DFT results

We ran Tersoff (force field) on GeSi$_2$ (space group Imma) (-3% biaxial strain in (001), no Poisson relaxation) and found that its strain-induced change in total energy is 25.76 meV per atom and its average in-plane stress (tensile positive) is -7.025 GPa.

We ran N12 on HgCd$_3$S$_2$Te$_2$ (space group P3m1) (+1% strain applied along the [0001] axis) and found that its strain-induced change in total energy is 0.441 meV per atom and its uniaxial stress σ (positive in tension) is 0.603 GPa.

When L10 AuCu (space group P4/mmm) (-2% uniaxial strain along [100]) is calculated with hybrid DFT (HSE06) (remark: doubtful), the strain-induced change in total energy is 3.699 meV per atom.

We ran r2SCAN+rVV10 on Mg6TiO8 (space group Fm-3m) (-1.5% uniaxial strain along [001]) and found that its strain-induced change in total energy is 1.781 meV per atom and its uniaxial stress σ (positive in tension) is -3.684 GPa.

When stannite-type CZGSe (under biaxial strain of -1% in the (001) plane) is calculated with DFT (PBEsol), the strain-induced change in total energy is 1.066 meV per atom and the average in-plane stress (tensile positive) is -0.807 GPa.

When Ruddlesden–Popper Sr3Ti2O7 (space group I4/mmm) (+0.75% shear strain between [100] and [001]) is calculated with PET-OMat-S (machine-learned potential), the strain-induced change in total energy is 0.181 meV per atom and the tangential stress is 0.584 GPa.

When Si4C3Ge (space group P-43m) (-3% biaxial strain in the (001) plane) is calculated with PBEsol+D3(BJ), the strain-induced change in total energy is 22.81 meV per atom and the average in-plane stress (tensile positive) is -9.723 GPa.

When Nb$_2$CrCN$_2$ (space group Immm) (under biaxial strain of -1.5% in the (010) plane) is calculated with DFT (r2SCAN) (remark: doubtful), the strain-induced change in total energy is 9.391 meV per atom.

When ordered AlP$_{0.5}$Sb$_{0.5}$ (space group R3m) (+0.75% strain applied along the [0001] axis) is calculated with DFT (PBEsol), the strain-induced change in total energy is 0.498 meV per atom and the uniaxial stress σ (positive in tension) is 0.868 GPa.

When Ca$_4$PCl$_5$ (space group C2/m) (+1% strain applied along the [100] axis) is calculated with DFT (PBEsol), the strain-induced change in total energy is 0.523 meV per atom and the uniaxial stress σ (positive in tension) is 0.618 GPa.

When AlNaAsH (space group P6$_3$mc) (+1% strain applied along the [11-20] axis) is calculated with DFT (r2SCAN), the strain-induced change in total energy is 0.541 meV per atom and the uniaxial stress σ (positive in tension) is 0.925 GPa.

When PtSSe (space group C2/m) (under biaxial strain of +1.2% in the (100) plane) is calculated with rVV10, the strain-induced change in total energy is 3.307 meV per atom and the average in-plane stress (tensile positive) is 1.980 GPa.